rhombohedral Hg2Cd3S3Se2 (#160), biaxially strained by -0.5% in the (0001) plane | DFT (r2SCAN) | lowest optical phonon frequency at Γ (imaginary shown as negative): 15.94 cm^-1
rhombohedral sodium lithium niobium oxide (NaLiNb2O6) (#146) | DFT (PBE) | lattice parameter a: 5.393 Å | unit-cell parameter c: 14.01 Å | mass density: 4.402 g cm⁻³ | mean NN distance: 1.960 Å
cubic Lu-Pt-Bi compound LuPtBi (#215) | DFT (PBEsol) | E_f: -0.73 eV per atom
monoclinic Sn2GeSiO8 (#6) | DFT (r2SCAN) | ΔE relative to the P2/m configuration: 3.993 meV/atom
monoclinic SnSi2O6 (#5) | HSE06@PBE | calculated direct gap Eg,dir: 5.279 eV
trigonal Ru-Pt-Ni compound Ru2PtNi (#156), biaxially strained by -0.5% in the (0001) plane | PET-OMAD-S (machine-learned potential) | total energy per atom referenced to zero strain: 1.128 meV/atom | average in-plane stress (σxx + σyy)/2 (tensile > 0): -2.776 GPa
C40 MoSi2 | DFT (PBE) | lattice parameter a: 4.615 Å | unit-cell parameter c: 6.610 Å | mass density: 6.217 g cm⁻³ | mean NN distance: 2.569 Å [measured: a = 4.605 Å (CrSi2 type (C40), high-temperature), density = 6.32 g/cm³ (β, CrSi2 type)]
fcc Hf | DFT (PBE) | K0: 103 GPa [measured: Hf (phase not stated): bulk modulus = 109 GPa (298 K, isothermal)]
tetragonal CdRbClI2 (#123), pressure: 4 GPa | DFT (PBE) | lattice parameter a: 5.768 Å | unit-cell parameter c: 5.071 Å | mass density: 4.794 g cm⁻³ | mean NN distance: 2.936 Å | mean distance between the cadmium site and the 2 closest atoms: 2.536 Å
Pd4GeSi (Pmn21) | SevenNet-0 (machine-learned potential) | lowest optical phonon frequency at Γ (imaginary shown as negative): 40.29 cm^-1
trigonal Rh-Co compound RhCo2 (#164), biaxially strained by +1% in the (0001) plane | DFT (PBEsol) | calculated bandgap: 0.00 eV
orthorhombic TiSiO4 (#65) | SevenNet-0 (machine-learned potential) | volume per atom: 9.3 Å^3/atom